Computed values

We ran r2SCAN-D4//ωB97X-D3(BJ) on the gas-phase ion-pair formation e⁻ + ZnMe(SiH3) → Zn(SiH3)⁺ + CH3⁻ + e⁻ (remark: not checked against measurements) and found that its thermodynamic threshold (T = 0 K) is 9.99 eV.
We ran DFT-r2SCAN on a Zn atom (bonded to 3 O; 2.84 Å from the defect) at interstitial H (charge +1; as a hydroxyl; nearest metals In at 2.6 Å, In at 2.7 Å, In at 2.7 Å, Zn at 2.8 Å and Ga at 3.2 Å) in amorphous mixed oxide of indium, gallium and zinc in the atomic proportions 2:1:1 (remark: not checked against measurements; a learned potential made the glass; without the cell's charged background, about 0.2 eV higher per unit of positive charge; with the core hole its sign may differ) and found that its initial-state zinc 1s core-electron binding energy minus its mean value in the film without defects is 0.65 eV and its initial-state Zn 1s core-level binding energy shift relative to the same atom in the defect-free structure is 0.22 eV.
We ran r2SCAN+rVV10 on SiMe3(NEt2) adsorbed on amorphous SiO2 with 4.1 Si-CH3 per nm² (coverage 0.69 per nm², intact) (remark: not checked against measurements; one small patch, and a learned potential made the glass) and found that its adsorption energy (negative if bound) is -0.61 eV.
When the reaction CH3* + H* → CH4(g) (recombinative desorption) at two bonded surface atoms (Ge-CH3 and Ge-H) on otherwise H-terminated Si(110) (1.25 nm² cell) is calculated with HSE06-D3(BJ)//r2SCAN+rVV10 (remark: not checked against measurements), the E_rxn to fully separated products is 1.10 eV, the surface reaction energy excluding product desorption is 0.90 eV and the product desorption energy is 0.20 eV.
When Hf on Zr's site in Pb2ZrTiO6 (R3m) is calculated with DFT-r2SCAN (remark: this charge state isn't settled), the nearest-neighbour Hf–O distance, charge state +4 is 1.95 Å and the Hf off-site displacement, q = +4 is 0.36 Å.
When the ionizing collision of an electron with a free BFI molecule producing BI + F⁺ + 2e is calculated with ωB97M-V//ωB97X-D3(BJ) (remark: not checked against measurements), the thermodynamic threshold (T = 0 K) is 23.04 eV.
When V_Ir-mediated Al_Ir diffusion in fcc Ir (path: the lowest for long-range travel) is calculated with DFT-PBEsol (remark: a rival form or path lies close; this method missed its lab check), the migration energy E_m at ΔV/V_0 = -1.5% (hydrostatic) is 2.598 eV, the migration energy E_m at ΔV/V_0 = +1.5% (hydrostatic) is 2.442 eV, the E_m at -2% biaxial (111) in-plane strain, most favourable orientation is 2.577 eV, the E_m at +2% biaxial (111) in-plane strain, most favourable orientation is 2.220 eV, the migration energy at -1% strain under uniaxial stress along [100], most favorable orientation is 2.479 eV and the migration energy at +1% strain under uniaxial stress along [100], most favorable orientation is 2.387 eV.
We ran PBE0-D3(BJ)//ωB97X-D3(BJ) on the gas-phase dissociative electron attachment e⁻ + MoO2Cl2(SMe2) → MoOCl2(SMe2)⁻ + O (remark: not checked against measurements) and found that its thermodynamic threshold (T = 0 K) is 3.76 eV.
We ran r2SCAN-D4//ωB97X-D3(BJ) on the gas-phase dissociation GaMe(AsH3) → GaMe + AsH3 (remark: not checked against measurements) and found that its bond dissociation energy (BDE) at 0 K is 0.11 eV.
We ran r2SCAN+rVV10 + SOC on Co_W with an adjacent Se vacancy in freestanding single-layer 2H-WSe2 (remark: such values missed their lab check) and found that its ε(+/0) − E_v is -0.03 eV, its E_c − ε(+/0) is 1.44 eV, its ε(+1/0) − E_vac is -5.12 eV, its ε(0/−) − E_v is 0.85 eV, its E_c − ε(0/−) is 0.56 eV and its ε(0/-1) − E_vac is -4.24 eV.
When one Ne atom in hydrogenated amorphous silicon carbonitride (SiCN:H) with 39% H (modelled as Si36N22C28H54) is calculated with transition-state theory on r2SCAN+rVV10 (remark: not checked against measurements; the glass is a bond-switching model; uncertain by an order of magnitude or more; a real film may be far more permeable), the log10 permeability in mol/(m s Pa) at 25 °C (dilute-gas limit, median of 5 cells) is -15.6, the log10 permeability in mol/(m s Pa) at 200 °C (dilute-gas limit, median of 5 cells) is -14.8 and the log10 permeability in mol/(m s Pa) at 400 °C (dilute-gas limit, median of 5 cells) is -14.4.
We ran rev-vdW-DF2//r2SCAN+rVV10 on the removal of one surface atom as Si(g) on 4H-SiC(0001), with one H on each top Si atom, after adsorbing 2.0 O per nm² (0.98 nm² cell) (remark: not checked against measurements; a rebuilt layer, which a real surface needn't reach; an upper bound; on the hexagonally stacked one of this polytype's two terraces) and found that its lowest removal energy found among the sites, with any ligands supplied by the surface is 11.34 eV.
We ran DFT-r2SCAN on Cu migration by the vacancy mechanism in MoP (P-6m2) (on P's site, paired with a vacancy of P) (remark: not checked against measurements; activation energies built on it missed their lab check) and found that its E_m in the (001) plane is 1.92 eV, its upper bound on the migration barrier for three-dimensional diffusion is 4.19 eV and its E_saddle,max (solute hops) − E_min (solute–vacancy pair) is 1.13 eV.
When N in place of one Al atom 2.9 Å below the Al-terminated NiAl(100) surface (N relaxes off the site) is calculated with r2SCAN+rVV10 on rescaled rev-vdW-DF2 geometries (remark: the same calculation in rev-vdW-DF2 missed its lab check on pure metals; the clean slab may be magnetic; run without spin, though it may be magnetic; a host atom moved far off its site; metastable, as a structure with a displaced host atom lies lower), the N-on-Al defect formation energy E_f (chemical potentials: gas-phase NH3 − 3/2 H2 for N, elemental solid for Al) is 3.49 eV.
We ran RPBE ΔSCF on r2SCAN+rVV10 geometries on a C atom (bonded to 2 H and 2 C; C-C 1.51 to 1.52 Å) of gaseous butanol (BuOH) (isolated molecule) and found that its C 1s BE (vs. E_vac, one-point calibration to experiment) is 290.45 eV and its C 1s BE shift from C with 4 bonded H neighbors in CH4 vapor is -0.39 eV.
When MoI adsorbed on N-precovered Mo(110) with 10.7 N atoms per nm² (1.12 nm² cell) is calculated with rev-vdW-DF2 (remark: this method missed its lab check on clean surfaces; the layer rearranges into a lower form than its reference), the formation energy w.r.t. Mo(s) + HI(g) + H2(g) is -2.28 eV.